Simulation summary

HSE run on Sr2YAgSe4 in P2/m finished: calculated width of the largest electronic gap close to E_F = 1.611 eV, calculated energy gap between occupied and unoccupied states = 1.611 eV